Calculated properties

UOsGa5 (P4/mmm) / DFT (LDA) / density of states N(E) averaged over approximately EF ± 0.4 eV 0.831 states/eV per atom / maximum local spin moment 1.208 Bohr magnetons
SnCu₃CdMg (No. 186) / DFT (LDA) / density of states N(E) averaged over approximately EF ± 0.4 eV 0.233 states/eV per atom
GeGa₄STe₆ (No. 164) / r²SCAN+rVV10 / density of states N(E) averaged over approximately EF ± 0.4 eV 0.355 states/eV per atom
Tl₂Cu₂CaBa₂O₈ (No. 139) / MS-PBEl / density of states N(E) averaged over approximately EF ± 0.4 eV 0.139 states/eV per atom
Co₃U₂Si (No. 194) / DFT-r2SCAN / density of states N(E) averaged over approximately EF ± 0.4 eV 0.976 states/eV per atom / spin polarization near the Fermi level 29.58 % / maximum local spin moment 0.947 Bohr magnetons
NiY₂Ge₃ (No. 191) / MS0 / density of states N(E) averaged over approximately EF ± 0.4 eV 0.365 states/eV per atom
Ru6Cu2IrCo6 (Cm) / DFT-HSE06 (remark: not the ground state) / density of states N(E) averaged over approximately EF ± 0.4 eV 0.487 states/eV per atom / spin polarization near the Fermi level -19.45 % / maximum local spin moment 2.333 Bohr magnetons
ZnMn₈Nb₃ (No. 156) / DFT-PBEsol (remark: doubtful: the average over energy may be far from the value at the Fermi level itself, and can even change the other way) / density of states N(E) averaged over approximately EF ± 0.4 eV 1.168 states/eV per atom
YSr₂O₃ (No. 164), 33% unlike-species pairs, P3m1 ordering / SCAN+rVV10 / density of states N(E) averaged over approximately EF ± 0.4 eV 0.226 states/eV per atom
HgZn₅Ni₈Ge₂ (No. 65), (001) in-plane biaxial strain of +2.4%, no out-of-plane cell relaxation / DFT-PBEsol / density of states N(E) averaged over approximately EF ± 0.4 eV 0.519 states/eV per atom / ΔE vs. the undeformed cell 13.91 meV per atom / mean biaxial stress (tension positive) 7.379 GPa
Re₂W₂S₅Te₃ (No. 156) / SCAN+rVV10 / density of states N(E) averaged over approximately EF ± 0.4 eV 0.334 states/eV per atom
VAg₃Sc₃Te₈ (No. 166) / HISS / density of states N(E) averaged over approximately EF ± 0.4 eV 0.343 states/eV per atom / spin polarization near the Fermi level 17.46 % / maximum local spin moment 2.752 Bohr magnetons
ZrSc₈N₆ (No. 148), at 3 GPa / DFT-r2SCAN / density of states N(E) averaged over approximately EF ± 0.4 eV 0.352 states/eV per atom
Pt2Ag5Au5 (Pmmm), +2% uniaxial strain along [010] / DFT (LDA) / density of states N(E) averaged over approximately EF ± 0.4 eV 0.390 states/eV per atom
Hf2S2SeTe (P21/m), on the lattice of Pt2S2SeTe / optB88-vdW / density of states N(E) averaged over approximately EF ± 0.4 eV 0.386 states/eV per atom
VWO5 (C2/c) / DFT-r2SCAN / density of states N(E) averaged over approximately EF ± 0.4 eV 0.378 states/eV per atom